Computed values

Nb2Ta2Hf, slab model of the (0001) surface, about 10 Å thick (on the ordered crystal's own axes), with Mo for the outermost Ta / LDA+SOC / density of states within about 0.2 eV of the Fermi level: 1.224 states/eV per atom
Mo2NbTi in No. 123, Fe incorporated on the Mo sublattice (Fe_Mo), 1 in 16 / AM05 (remark: doubtful: it includes the strain energy of another functional's geometry) / substitution energy: -0.24 eV
cubic V2ZrO7 in No. 205 / N12-SX / theoretical widest gap near the Fermi level: 4.098 eV / theoretical gap between filled and empty levels: 4.098 eV; vs experiment: optical gap 2.05 eV (ceramic, 298 K, UV-vis absorption)
SnInSb2 in No. 166, Ga incorporated on the In sublattice (Ga_In), 1 in 7 / DFT-PBEsol / density of states within about 0.4 eV of the Fermi level: 0.507 states/eV per atom
ScAuGa in P63/mmc, (11-20) surface, 4.4 Å film / DFT-HSE06 (remark: doubtful: it includes the strain energy of another functional's geometry) / surface energy: 1.39 J/m²
Al4Ni2Ru3Nb(010) surface in No. 38, 6.3 Å film / HISS / density of states within about 0.2 eV of the Fermi level: 0.442 states/eV per atom
V2Mo5 in C2/m, (001) surface, 20.4 Å film / DFT-PBEsol / work function: 3.84 eV
CuAg3Cl4 in No. 121 / DFT-HSE06 / theoretical widest gap near the Fermi level: 2.184 eV / theoretical gap between filled and empty levels: 2.184 eV
IrGa4Al in I4/mcm / DFT-PBEsol / formation energy: -0.34 eV per atom
Ni6PdFe2 in No. 12 / MACE-MPA-0 (machine-learned potential) / lowest optical phonon at the zone centre (negative if imaginary): 111.6 cm⁻¹
SnMnSe4 in No. 10, free-standing 2D crystal, 3 layers / PBEsol+DMFT / theoretical band gap: 0.00 eV
HfPd6In in P4/mmm, neutral Pd-on-Hf antisite, 32-atom cell, from the pure elements / DFT-PBEsol / formation energy: 4.25 eV
AlLaGeO5 in No. 15, neutral vacant O site (Va_O) (next to 1 Ge), 48-atom cell, from the pure elements / MACE-MPA-0+D3(BJ) (machine-learned potential) / formation energy: 4.09 eV
Zn8SSe7 in No. 8, neutral S-on-Se antisite defect (S_Se) (site 5 of 5), 32-atom cell, from the pure elements / DFT-PBEsol (remark: doubtful: it relaxed to a cell whose proportions differ from the given one's by over 8%) / formation energy: -0.28 eV
ZnMgSrF6 in No. 149 / BEEF-vdW / bulk modulus: 64 GPa
SrGa6 in P4/mmm, neutral H interstitial, 28-atom cell / DFT-PBEsol / density of states within about 0.4 eV of the Fermi level: 0.313 states/eV per atom
VMo3S3Se5 in No. 156, Al incorporated on the Mo sublattice (Al_Mo) (site 1 of 3), 1 in 9 / PBEsol+DMFT / largest lasting moment of a d shell in the paramagnet: 0.573 μB / largest instantaneous moment of a d shell: 1.840 μB
InBa(001) surface in No. 63, 5.5 Å film / DFT-r2SCAN / surface energy: 0.46 J/m²
Ba3Sb2P in P-62m, neutral P vacancy, 36-atom cell / RS-DDH (remark: doubtful) / theoretical widest gap near the Fermi level: 0.567 eV / theoretical gap between filled and empty levels: 0.567 eV / net spin moment of the cell: 1 μB
RuCu3Al4 in P4/mmm, Ga substituting for Al, 1 in 16 / DFT-HSE06 / density of states within about 0.4 eV of the Fermi level: 0.278 states/eV per atom
B11 AgTi, Fe incorporated on the Ag sublattice (Fe_Ag), 1 in 16 / r2SCAN+rVV10 / density of states within about 0.4 eV of the Fermi level: 0.521 states/eV per atom / spin polarisation near the Fermi level: -9.35 % / net spin moment of the cell: 2.239 μB / largest spin moment on one atom: 2.951 μB
CuIr5MoW5 in No. 6, Re incorporated on the W sublattice (Re_W) (site 5 of 5), 1 in 10 / optB86b-vdW / density of states within about 0.4 eV of the Fermi level: 0.589 states/eV per atom
Al3Ga2PtSc3 in No. 189 / r2SCAN+rVV10 / density of states within about 0.4 eV of the Fermi level: 0.252 states/eV per atom
Au2Sr3 in No. 148, Ga incorporated on the Au sublattice (Ga_Au), 1 in 12 / optB88-vdW / density of states within about 0.4 eV of the Fermi level: 0.725 states/eV per atom